* amorphous InGaZnO4, O atom (bonded to 1 In, 1 Ga and 2 Zn; 2.79 Å from the defect) at interstitial H (charge -1; as a hydroxyl; nearest metals Zn at 2.5 Å, Ga at 2.6 Å, Ga at 2.6 Å, Zn at 2.7 Å and In at 3.0 Å): HSE06 on r²SCAN geometries (remark: such values missed their lab check; a learned potential made the glass; it may ionize in a larger cell; metals trap two of the electrons, and in HSE06 such forms are almost never as stable as charge +1; includes a lasting rearrangement of the glass) quadrupole coupling C_Q of ¹⁷O -2.75 MHz
* quartz (SiO2) (P3_221), substitutional lead on the silicon site (Pb(Si)), most stable configuration of each charge state: HSE06 (remark: a doubtful state; not checked against measurements) transition level above valence band (-1/-2) 4.94 eV, pressure coefficient of the transition level's height above the valence band (-1/-2) -5 meV/GPa, pressure coefficient of the transition level's depth below the conduction band (-1/-2) 110 meV/GPa
* a free-standing (101) film of 5 cation layers cut from tetragonal (P42/nmc) HfO2, indexed on a 3.6 × 3.6 × 5.2 Å cell, with 1 × (O added as a peroxide) on each face per 45 Å² cell: PBEsol on r²SCAN+rVV10 geometries (remark: not checked against measurements) surface energy (mean of both faces, relative to the crystal and free O2 at 0 K) 1.2 J/m2, energy relative to the bulk monoclinic (P21/c) phase and free O2 at 0 K 458.8 meV per cation, energy of the crystal that it was cut from relative to the bulk monoclinic (P21/c) phase 134.8 meV per cation, energy change from the bare film (per O added as a peroxide, taking up O2, negative if favorable) -0.225 eV, magnitude of the difference between its faces' vacuum levels 0.00 eV
* isolated Mo_ad on Ru(0001) with a 1/4 ML N adlayer: PBEsol (remark: the added element's arrangement is assumed) distance to the nearest N atom (at its lowest site) 1.89 Å, height above the clean surface's outermost atom (at its lowest site) 0.84 Å, Bader charge (at its lowest site) 0.80 e, magnitude of its Hirshfeld spin moment (at its lowest site) 0.00 μB
* BBB* → B2* + B* on Mo(321): rev-vdW-DF2 (remark: this method missed its lab check) activation barrier from the adsorbed reactant 1.23 eV
* otherwise chlorine-terminated Si(001)-2×1 surface, reaction CH3* + H* → CH4(g) (recombinative desorption) at the two atoms of one dimer (Si-CH3 and Si-H), simulation box cross-sectional area: 2.36 nm2: transition-state theory on rev-vdW-DF2//r²SCAN+rVV10 (remark: r2SCAN+rVV10 missed its lab check on barriers; the reference surface relaxed to a lower form) log10 of the rate constant of crossing the barrier in s⁻¹ (400 °C) -5.5, log10 of the rate constant of crossing the barrier in s⁻¹ (600 °C) -1.0, log10 of the rate constant of crossing the barrier in s⁻¹ (800 °C) 1.8, log10 of the rate constant of crossing the barrier in s⁻¹ (1000 °C) 3.7